formula, case, functional, remark, result
adsorbate-free Cu (100) facet, "N atom (in N2; bonded to N) of reacted N2O (split into N2 (on Cu) and O (on Cu)), surface coverage 0.99 nm⁻²", r²SCAN on r²SCAN+rVV10 geometries, other products may be lower, "atoms-in-molecules (AIM) charge on N in the ground state 0.23 e; N Bader charge (core-hole state, incl. hole charge) -0.63 e; extra electrons in the adsorbate's Bader volumes with the core hole relative to the ground state (overestimate of charge transfer) 1.06"
"Ru(0001), with a full layer of H in fcc hollows", "N atom (in C16H40N4Ta, which has no bond to the surface; bonded to H, 2 C and Ta) of reacted Ta(NtBu)(NEt2)3 (turned into C16H40N4Ta (with H from the slab, with no bond to the surface)), coverage 0.63 per nm²", r²SCAN on r²SCAN+rVV10 geometries, other products may be lower, atoms-in-molecules (AIM) charge on N in the ground state -1.23 e
AlN, "vacancy–Hf defect pair (V_Al–Hf_Al), charge -2, atom: N with 3 Al at 1.78 to 1.80 Å, 2.1 Å from the defect", DFT (r2SCAN), -, QTAIM atomic charge of N in the ground state -2.32 e; Δq_Bader(N) relative to the pristine bulk 0.08 e
bare (0001) β-Si3N4, "surface N atom (bonded to 2 Si, and to B of the adsorbate; 0.2 Å below the adsorbate-free surface's top heavy atom) beside reacted BF3 (split into BF2 (on N and Si) and F (on Si)), surface coverage 0.67 nm⁻²", r²SCAN on r²SCAN+rVV10 geometries, "the surface is metastable, as it has a lower form; other products may be lower", "atoms-in-molecules (AIM) charge on N in the ground state -2.27 e; N Bader charge (core-hole state, incl. hole charge) -1.70 e"